With r²SCAN, we obtain for the (010) surface of BiAgSrSe3 (P21/m, monoclinic) (d_slab = 4.2 Å) a computed smallest direct gap of 1.944 eV. Calculations on the (10-10) surface of GaCu2RhSc4 (R-3m, rhombohedral) (d_slab = 5.3 Å) with BLYP (remark: doubtful: it includes the strain energy of another functional's geometry) yield a surface energy of 1.24 J/m2. With HISS, we obtain for the (100) surface of cadmium(II) selenide (Pmmn, orthorhombic) (d_slab = 10.8 Å) (remark: doubtful: it includes the strain energy of another functional's geometry) a surface energy of 0.32 J/m2. Calculations on the (100) surface of Al2Ru3B2 (Cmmm, orthorhombic) (d_slab = 6.0 Å) with HSE (remark: doubtful: it includes the strain energy of another functional's geometry) yield a surface energy of 2.78 J/m2. With HSE, we obtain for Ga2CrNb6 (P31m, trigonal) a density of states within about 0.4 eV of the Fermi level of 0.670 states/eV per atom. Calculations on Al3Cu3IrCo2 (Fmm2, orthorhombic) with PET-OMat-S (machine-learned potential) yield a volume of 12.5 Å³/atom. Calculations on ordered Hf0.125Zr0.875Si (Cm, monoclinic) with optB88-vdW (remark: doubtful: it includes the strain energy of another functional's geometry) yield an energy of mixing from HfSi and ZrSi in the Pnma structure of 0.115 meV/atom. With HSE, we obtain for a neutral vacancy on the Br sublattice (site 2 of 2) in SnSrK2Br6 (R3, rhombohedral) (30-atom host supercell) a mean outward shift of the defect site's first shell of neighbours of 0.014 Å and a largest shift of a host atom of 0.478 Å.